First-principles data

Ir(111)-(2×2)-O (θ = 1/4, fcc sites), surface Ir atom (bonded to 9 Ir, and to Cl of the adsorbate; 1.2 Å below the adsorbate-free surface's top heavy atom; one of 2 alike) beside reacted SiH2Cl2 (split into ClHSi (on Ir and O), OH (with O from the slab, with no bond to the surface) and Cl (on Ir)), adsorption density 0.98 nm⁻² | RPBE ΔSCF on r2SCAN+rVV10 geometries (remark: its lab check passed, but had no case like this; other products may be lower) | iridium 4f7/2 electron binding energy below the Fermi level after calibration against a single experimental peak: 60.48 eV | Ir 4f7/2 binding energy shift relative to the substrate peak: -0.32 eV